Computed values

MACE-MPA-0 (machine-learned potential) predicts that tetragonal HfTa2N in P4/nmm, #129 (remark: without LO-TO splitting) has a highest phonon wavenumber at q = 0 (without LO–TO splitting) of 507 cm-1.
MACE-MPA-0+D3(BJ) (machine-learned potential) predicts that rhombohedral Zn5S2SeTe2 in R3m, #160 (ε_[1-100] = +1.5%, uniaxial) (remark: without LO-TO splitting) has a highest phonon wavenumber at q = 0 (without LO–TO splitting) of 311 cm-1.
SevenNet-0 (machine-learned potential) gives L21 TaCo2Al (remark: without LO-TO splitting) a highest phonon wavenumber at q = 0 (without LO–TO splitting) of 228 cm-1.
DFT (PBEsol) gives tetragonal Sc2RhNi in P4/mmm, #123 (remark: without LO-TO splitting) a highest phonon wavenumber at q = 0 (without LO–TO splitting) of 309 cm-1.
DFT (r2SCAN) predicts that cubic MgTi2O4 in Fd-3m, #227 (ε_[001] = -1%, uniaxial) (remark: without LO-TO splitting) has a highest phonon wavenumber at q = 0 (without LO–TO splitting) of 650 cm-1.
DFT (r2SCAN) gives tetragonal Y4Ti4Ga3Ge in I4mm, #107 (fixed Y4Ti4Si3Ge cell) (remark: without LO-TO splitting) a highest phonon wavenumber at q = 0 (without LO–TO splitting) of 272 cm-1.
r²SCAN+D3(BJ) predicts that tetragonal oxygen difluoride (OF2) in I4_1/amd, #141 (remark: without LO-TO splitting) has a highest phonon wavenumber at q = 0 (without LO–TO splitting) of 1017 cm-1.
DFT (PBEsol) predicts that rhombohedral Mg2Zn5O7 in R3m, #160 (remark: without LO-TO splitting) has a highest phonon wavenumber at q = 0 (without LO–TO splitting) of 632 cm-1.
SG4 gives rhombohedral In2Al2As3Sb in R3m, #160 ([1-100] axis strained by +3%, remaining dimensions unchanged) (remark: without LO-TO splitting) a highest phonon wavenumber at q = 0 (without LO–TO splitting) of 337 cm-1.
HSE06+D3(BJ) gives triclinic LiSe8 in P-1, #2 (remark: without LO-TO splitting) a highest phonon wavenumber at q = 0 (without LO–TO splitting) of 398 cm-1.
DFT (LDA) predicts that cubic Mg7Ga in Fm-3m, #225 (remark: without LO-TO splitting) has a highest phonon wavenumber at q = 0 (without LO–TO splitting) of 291 cm-1.
HISS gives cubic Co3Ni in Pm-3m, #221 (at a pressure of 3 GPa) (remark: without LO-TO splitting) a highest phonon wavenumber at q = 0 (without LO–TO splitting) of 330 cm-1.